First-principles data

Calculations on monoclinic Pd3Ru2Sb5 (space group P21/m, #11) with r2SCAN+rVV10 yield a density ρ of 9.78 g/cc, an energy relative to competing phases of 33 meV per atom, a cohesive energy E_c of 4.40 eV atom⁻¹ and a N(E_F) of 0.38 per eV per atom.
Calculations on trigonal RhSbTeO6 (space group P31c, #159) with r2SCAN+rVV10 yield a density ρ of 6.87 g/cc, an energy relative to competing phases of 114 meV per atom and a cohesive energy E_c of 4.30 eV atom⁻¹.
With r2SCAN, we obtain for monoclinic Sc4B3Bi (space group Cm, #8) a density ρ of 5.12 g/cc, an energy relative to competing phases of 142 meV per atom, a cohesive energy E_c of 5.23 eV atom⁻¹ and a N(E_F) of 0.51 per eV per atom.
Calculations on ScAlO3 (space group Cmcm) with r2SCAN yield a density ρ of 4.38 g/cc, an energy relative to competing phases of 74 meV per atom and a cohesive energy E_c of 6.74 eV atom⁻¹. In the lab, ScAlO3 (perovskite, Pnma) shows a density of 4.28 g/cm³.
Calculations on Zr2CrMn2Pd13 (space group P-62m) with r2SCAN yield a density ρ of 10.33 g/cc, an energy relative to competing phases of 100 meV per atom, a cohesive energy E_c of 4.62 eV atom⁻¹ and a N(E_F) of 0.41 per eV per atom.
With r2SCAN, we obtain for Pa2CrSi2 (space group C2/m) (no spin) a density ρ of 10.22 g/cc, a cohesive energy E_c of 5.46 eV atom⁻¹ and a N(E_F) of 1.107 per eV per atom.
Calculations on cubic SnMn3C (space group Pm-3m, #221) with r2SCAN yield a density ρ of 7.17 g/cc, a cohesive energy E_c of 4.21 eV atom⁻¹ and a N(E_F) of 0.767 per eV per atom.
Calculations on triclinic NbCrYO7 (space group P-1, #2) with r2SCAN+rVV10 yield a density ρ of 3.96 g/cc, an energy relative to competing phases of 85 meV per atom and a cohesive energy E_c of 6.21 eV atom⁻¹.
Calculations on cubic CoTiLiGe (space group F-43m, #216) with r2SCAN yield a density ρ of 6.39 g/cc, an energy relative to competing phases of -7 meV per atom and a cohesive energy E_c of 4.22 eV atom⁻¹.
With r2SCAN+U, we obtain for hexagonal MoNiCaO6 (space group P-6c2, #188) a density ρ of 4.43 g/cc and an energy relative to competing phases of 177 meV per atom.
With r2SCAN, we obtain for Mg2MoO4 (space group Fd-3m) a density ρ of 4.48 g/cc, an energy relative to competing phases of 199 meV per atom and a cohesive energy E_c of 5.36 eV atom⁻¹.
With r2SCAN+rVV10, we obtain for rhombohedral Rh2S3 (space group R-3c, #167) a density ρ of 6.20 g/cc and a cohesive energy E_c of 4.82 eV atom⁻¹. Measurements on Rh2S3 (Pbcn) find a density of 6.4 g/cm³ (298 K) and a cohesive energy of 4.61 eV per atom.
With r2SCAN, we obtain for GaHfF7 (space group P21/c) a density ρ of 5.81 g/cc, an energy relative to competing phases of 6 meV per atom and a cohesive energy E_c of 5.25 eV atom⁻¹.
With r2SCAN+rVV10, we obtain for hexagonal CdO (space group P63/mmc, #194) a density ρ of 7.04 g/cc and a cohesive energy E_c of 3.33 eV atom⁻¹. In experiments on CdO (Fm-3m), the cohesive energy is 148 kcal/mol, or 3.21 eV per atom (six-coordinate structure). In experiments on CdO (cubic, Fm-3m), the density is 8150 kg/m³ (298 K).
Calculations on Al4Ge3 (space group C2221) with r2SCAN yield a density ρ of 3.58 g/cc, an energy relative to competing phases of 36 meV per atom, a cohesive energy E_c of 3.68 eV atom⁻¹ and a N(E_F) of 0.10 per eV per atom.
With r2SCAN+rVV10, we obtain for monoclinic GaCO3F (space group P21/c, #14) a density ρ of 4.23 g/cc, an energy relative to competing phases of 50 meV per atom and a cohesive energy E_c of 5.26 eV atom⁻¹.
Calculations on Mn3MoN4 (space group Pmn21) with r2SCAN yield a density ρ of 5.27 g/cc, an energy relative to competing phases of 32 meV per atom and a cohesive energy E_c of 4.89 eV atom⁻¹.
Calculations on orthorhombic Bi2CaSiO6 (space group P212121, #19) with r2SCAN+rVV10 yield a density ρ of 6.79 g/cc, an energy relative to competing phases of 2 meV per atom and a cohesive energy E_c of 5.26 eV atom⁻¹.
Calculations on Mn2GaPo (space group P4/nmm) with r2SCAN yield a density ρ of 7.33 g/cc, an energy relative to competing phases of 73 meV per atom, a cohesive energy E_c of 3.06 eV atom⁻¹ and a N(E_F) of 0.53 per eV per atom.
Calculations on monoclinic RuAlO3 (space group P2/c, #13) with r2SCAN yield a density ρ of 6.11 g/cc, an energy relative to competing phases of 132 meV per atom and a cohesive energy E_c of 5.74 eV atom⁻¹.
Calculations on monoclinic GaCoSb2 (space group P21/c, #14) with r2SCAN+rVV10 yield a density ρ of 7.87 g/cc, an energy relative to competing phases of 115 meV per atom, a cohesive energy E_c of 3.47 eV atom⁻¹ and a N(E_F) of 0.16 per eV per atom.
With r2SCAN, we obtain for rhombohedral Al3Zn5Cu2Ni8Ta2 (space group R3m, #160) a density ρ of 9.13 g/cc, a cohesive energy E_c of 4.29 eV atom⁻¹ and a N(E_F) of 0.432 per eV per atom.
Calculations on tetragonal RhSc2 (space group I4/mcm, #140) with r2SCAN yield a density ρ of 5.34 g/cc, an energy relative to competing phases of 29 meV per atom, a cohesive energy E_c of 5.20 eV atom⁻¹ and a N(E_F) of 1.01 per eV per atom.
With r2SCAN+U, we obtain for hexagonal Mo3PaO10 (space group P6mm, #183) a density ρ of 6.03 g/cc and an energy relative to competing phases of 13 meV per atom.